Computed values

When stishovite (silica) (temperature: 300, bands: hse06, carriers: electrons, doping: 19) is calculated with AMSET (r2SCAN's bands fitted to HSE06's, with spin-orbit coupling), the n-type Seebeck coefficient S (10¹⁹ cm⁻³, 300 K, AMSET) is -183 μV K⁻¹, the maximum n-type power factor at room temperature (AMSET) is 6.9 μW/(cm K²), the AMSET-calculated best-axis power factor (PF) at room temperature, maximized over electron concentration is 7.9 μW/(cm K²), the thermoelectric power factor (PF) anisotropy ratio, best/worst axis, with electron doping optimised for the best axis (AMSET, T = 300 K) is 1.2 and the peak dimensionless figure of merit for electron carriers at room temperature with an assumed phonon thermal conductivity κph is 0.20. When Al2Te5 (I4/m) (temperature: 300, bands: hse06, carriers: electrons, doping: 19) is calculated with AMSET without the carriers' screening of phonons (r2SCAN's bands fitted to HSE06's, with spin-orbit coupling), the n-type Seebeck coefficient S (10¹⁹ cm⁻³, 300 K, AMSET) is -220 μV K⁻¹, the maximum n-type power factor at room temperature (AMSET) is 5.1 μW/(cm K²), the AMSET-calculated best-axis power factor (PF) at room temperature, maximized over electron concentration is 5.2 μW/(cm K²), the thermoelectric power factor (PF) anisotropy ratio, best/worst axis, with electron doping optimised for the best axis (AMSET, T = 300 K) is 1.1 and the peak dimensionless figure of merit for electron carriers at room temperature with an assumed phonon thermal conductivity κph is 0.12. We ran AMSET without the carriers' screening of phonons (r2SCAN's bands fitted to HSE06's, with spin-orbit coupling) on Ca3 Sb4 Zn3 (I-43d, #220) (temperature: 300, bands: hse06, carriers: electrons, doping: 19) and found that its n-type Seebeck coefficient S (10¹⁹ cm⁻³, 300 K, AMSET) is -240 μV K⁻¹, its maximum n-type power factor at room temperature (AMSET) is 35.9 μW/(cm K²), its AMSET-calculated best-axis power factor (PF) at room temperature, maximized over electron concentration is 35.9 μW/(cm K²), its thermoelectric power factor (PF) anisotropy ratio, best/worst axis, with electron doping optimised for the best axis (AMSET, T = 300 K) is 1.0 and its peak dimensionless figure of merit for electron carriers at room temperature with an assumed phonon thermal conductivity κph is 0.65. We ran AMSET without the carriers' screening of phonons (r2SCAN's bands fitted to HSE06's, with spin-orbit coupling) on Co4Ge3Sb6Te3 (R-3) (temperature: 300, bands: hse06, carriers: electrons, doping: 19) and found that its n-type Seebeck coefficient S (10¹⁹ cm⁻³, 300 K, AMSET) is -435 μV K⁻¹, its maximum n-type power factor at room temperature (AMSET) is 62.7 μW/(cm K²), its AMSET-calculated best-axis power factor (PF) at room temperature, maximized over electron concentration is 65.7 μW/(cm K²), its thermoelectric power factor (PF) anisotropy ratio, best/worst axis, with electron doping optimised for the best axis (AMSET, T = 300 K) is 1.2 and its peak dimensionless figure of merit for electron carriers at room temperature with an assumed phonon thermal conductivity κph is 1.01. We ran AMSET without the carriers' screening of phonons (r2SCAN's bands fitted to HSE06's, with spin-orbit coupling) on Hg3 Sb4 Sr3 (I-43d, #220) (temperature: 300, bands: hse06, carriers: electrons, doping: 19) and found that its n-type Seebeck coefficient S (10¹⁹ cm⁻³, 300 K, AMSET) is -213 μV K⁻¹, its maximum n-type power factor at room temperature (AMSET) is 46.6 μW/(cm K²), its AMSET-calculated best-axis power factor (PF) at room temperature, maximized over electron concentration is 46.6 μW/(cm K²), its thermoelectric power factor (PF) anisotropy ratio, best/worst axis, with electron doping optimised for the best axis (AMSET, T = 300 K) is 1.0 and its peak dimensionless figure of merit for electron carriers at room temperature with an assumed phonon thermal conductivity κph is 0.80. When orthorhombic cadmium metastannate (temperature: 300, bands: hse06, carriers: electrons, doping: 19) is calculated with AMSET (r2SCAN's bands fitted to HSE06's, with spin-orbit coupling), the n-type Seebeck coefficient S (10¹⁹ cm⁻³, 300 K, AMSET) is -101 μV K⁻¹, the maximum n-type power factor at room temperature (AMSET) is 2.9 μW/(cm K²), the AMSET-calculated best-axis power factor (PF) at room temperature, maximized over electron concentration is 2.9 μW/(cm K²), the thermoelectric power factor (PF) anisotropy ratio, best/worst axis, with electron doping optimised for the best axis (AMSET, T = 300 K) is 1.0 and the peak dimensionless figure of merit for electron carriers at room temperature with an assumed phonon thermal conductivity κph is 0.08. When ScInSe2 (R-3m) (temperature: 300, bands: hse06, carriers: electrons, doping: 19) is calculated with AMSET without the carriers' screening of phonons (r2SCAN's bands fitted to HSE06's, with spin-orbit coupling), the n-type Seebeck coefficient S (10¹⁹ cm⁻³, 300 K, AMSET) is -315 μV K⁻¹, the maximum n-type power factor at room temperature (AMSET) is 8.6 μW/(cm K²), the AMSET-calculated best-axis power factor (PF) at room temperature, maximized over electron concentration is 12.1 μW/(cm K²), the thermoelectric power factor (PF) anisotropy ratio, best/worst axis, with electron doping optimised for the best axis (AMSET, T = 300 K) is 4.5 and the peak dimensionless figure of merit for electron carriers at room temperature with an assumed phonon thermal conductivity κph is 0.19. When In3 Li3 Ni4 Sn1 Zr4 (R3m, #160) (temperature: 300, bands: hse06, carriers: electrons, doping: 19) is calculated with AMSET without the carriers' screening of phonons (r2SCAN's bands fitted to HSE06's, with spin-orbit coupling), the n-type Seebeck coefficient S (10¹⁹ cm⁻³, 300 K, AMSET) is -392 μV K⁻¹, the maximum n-type power factor at room temperature (AMSET) is 52.7 μW/(cm K²), the AMSET-calculated best-axis power factor (PF) at room temperature, maximized over electron concentration is 53.2 μW/(cm K²), the thermoelectric power factor (PF) anisotropy ratio, best/worst axis, with electron doping optimised for the best axis (AMSET, T = 300 K) is 1.0 and the peak dimensionless figure of merit for electron carriers at room temperature with an assumed phonon thermal conductivity κph is 0.82.